First-principles data

compound; case; method; remark; initial-state In 1s binding-energy shift (relative to its element's mean in the defect-free film) [eV]; initial-state In 1s binding-energy shift (relative to the same atom without the defect) [eV]
a-In-Zn-O (cation ratio In:Zn = 1:2); "In atom (bonded to 5 O; 3.93 Å from the defect) at interstitial H (charge -1; as H on metal; nearest metals Zn at 1.7 Å, Zn at 1.8 Å, In at 2.9 Å, Zn at 3.0 Å and Zn at 3.2 Å)"; r2SCAN meta-GGA; "not checked against measurements; a learned potential made the glass; usually not the lowest form at this charge; without the cell's charged background, about 0.2 eV higher per unit of positive charge; with the core hole its sign may differ"; 0.01; -0.23
amorphous mixed oxide of indium, gallium and zinc in the atomic proportions 5:1:6; "In atom (bonded to 6 O; 3.57 Å from the defect) at an O vacancy with one H 2.7 Å away (charge -1; as H on metal; the missing O was bonded to 1 In and 3 Zn; the metals nearest to the vacant site are Zn at 1.6 Å, Zn at 1.8 Å, In at 2.0 Å, Zn at 2.2 Å and Zn at 3.1 Å)"; r2SCAN meta-GGA; "not checked against measurements; a learned potential made the glass; it may ionize in a larger cell; metals trap two of the electrons, and in HSE06 such forms are almost never as stable as charge +1; without the cell's charged background, about 0.2 eV higher per unit of positive charge; with the core hole its sign may differ"; 0.04; -0.09